First-principles data

1. SiO2(101) (α-cristobalite, OSiMe3: 2.4 nm⁻², OH: 2.4 nm⁻²), O atom (in O4Ru; bonded to Ru, and to Si of the surface) of reacted RuO4 (turned into CH3O4Ru (with CH3 from the slab, on Si)), adsorbed at an areal density of 0.61/nm²: r²SCAN+rVV10 (remark: one of several forms of this termination; other products may be lower) bond length O-Ru 1.87 Å, bond length O-Si (to the surface) 1.66 Å, height above the adsorbate-free surface's top heavy atom -1.1 Å